First-principles data

When HfO$_2$:(La,W) in the polar Pca2₁ phase, on 12.5% and 6.25% of cation sites respectively (stress-free, single Hf$_{26}$La$_4$W$_2$O$_{64}$ special quasirandom structure, collective polarization reversal through the nonpolar tetragonal intermediate) is calculated with r2SCAN+rVV10 (remark: not checked against measurements; the tetragonal structure is distorted; the reversed state isn't stable), the energy barrier to the tetragonal phase is 23.2 meV per formula unit.
When polar orthorhombic (Pca21) ZrO$_2$ with Ca on 3.12% of the cation sites and compensating vacancies on 1.56% of the O sites (Zr$_{31}$CaO$_{63}$ SQS (one configuration), (111) film strained biaxially by +3%, collective polarization reversal, o-t-o path) is calculated with HSE06 on r2SCAN+rVV10 geometries (remark: not checked against measurements; the tetragonal structure is distorted; the reversed state isn't stable), the energy barrier to the tetragonal phase is 10.1 meV per formula unit.
When polar orthorhombic (Pca21) Hf$_{0.5}$Zr$_{0.5}$O$_2$ with Sr on 6.25% of the cation sites and compensating vacancies on 3.12% of the O sites (stress-free, single Hf$_{15}$Zr$_{15}$Sr$_2$O$_{62}$ special quasirandom structure, collective polarization reversal through the nonpolar tetragonal intermediate) is calculated with r2SCAN+rVV10 (remark: not checked against measurements; the tetragonal structure is distorted; the reversed state isn't stable), the energy barrier to the tetragonal phase is 35.4 meV per formula unit.
When polar orthorhombic (Pca21) Hf0.5Zr0.5O2 with Ge on 18.8% of the cation sites (stress-free, one quasi-random Hf13Zr13Ge6O64 cell, uniform polarization reversal through the tetragonal structure) is calculated with r2SCAN+rVV10 (remark: not checked against measurements; the polar phase is strongly distorted; the tetragonal structure is distorted; the reversed state isn't stable), the energy barrier to the tetragonal phase is 9.3 meV per formula unit.
When polar orthorhombic (Pca21) Hf$_{0.5}$Zr$_{0.5}$O$_2$ with Er on 18.8% of the cation sites and compensating vacancies on 4.69% of the O sites (stress-free, single Hf$_{13}$Zr$_{13}$Er$_6$O$_{61}$ special quasirandom structure, collective polarization reversal through the nonpolar tetragonal intermediate) is calculated with r2SCAN+rVV10 (remark: not checked against measurements; the polar phase is strongly distorted; a more distorted form of the stress-free polar phase is lower; the tetragonal structure is distorted; the reversed state isn't stable), the energy barrier to the tetragonal phase is 5.2 meV per formula unit.
We ran r2SCAN+rVV10 on polar orthorhombic (Pca21) ZrO$_2$ with Sr on 3.12% of the cation sites and compensating vacancies on 1.56% of the O sites (Zr$_{31}$SrO$_{63}$ SQS (one configuration), (111) film strained biaxially by +3%, collective polarization reversal, o-t-o path) (remark: not checked against measurements; the tetragonal structure is distorted; the reversed state isn't stable) and found that its energy barrier to the tetragonal phase is 9.9 meV per formula unit.
We ran r2SCAN+rVV10 on N-doped Pca2₁ HfO$_2$ with N substituting on 9.38% of the anion sublattice and compensating O vacancies on 4.69% of O sites (Hf$_{32}$O$_{55}$N$_6$ cell at zero stress, coherent polarization reversal via the tetragonal structure) (remark: not checked against measurements; the reversed state isn't stable) and found that its energy barrier to the tetragonal phase is 19.7 meV per formula unit.
When polar orthorhombic ZrO$_2$ (space group 29) with a cation-site Ge fraction of 9.38% (stress-free, single Zr$_{29}$Ge$_3$O$_{64}$ special quasirandom structure, collective polarization reversal through the nonpolar tetragonal intermediate) is calculated with r2SCAN+rVV10 (remark: not checked against measurements; the polar phase is strongly distorted; the reversed state isn't stable), the energy barrier to the tetragonal phase is 2.1 meV per formula unit.
When polar orthorhombic (Pca21) ZrO$_2$ with Ba on 3.12% of the cation sites and compensating vacancies on 1.56% of the O sites (Zr$_{31}$BaO$_{63}$ SQS (one configuration), (001) film strained biaxially by -1%, collective polarization reversal, o-t-o path) is calculated with HSE06 on r2SCAN+rVV10 geometries (remark: not checked against measurements; the reversed state isn't stable), the energy barrier to the tetragonal phase is 38.0 meV per formula unit.